Formula	Symmetry	Theory	Calculated smallest direct gap [eV]
trigonal BeCdHgTe3	No. 156	M06-2X	3.525